When Li8Ba2BiSb3 (space group Pm) is calculated with HSE06 (remark: doubtful: it includes the strain energy of another functional's geometry), the Li4BaBi2–Li4BaSb2 mixing energy (R-3m endmembers as reference) is 0.787 meV/atom.